Computed values

- SiMe(NMe2)3 adsorbed on α-cristobalite SiO2(101) with 4.9 single silanols per nm², undissociated, 0.61 molecules/nm²: RPBE-D3//r2SCAN+rVV10 (remark: the same calculation in r2SCAN+rVV10 missed its lab check) adsorption energy (negative if bound) -0.97 eV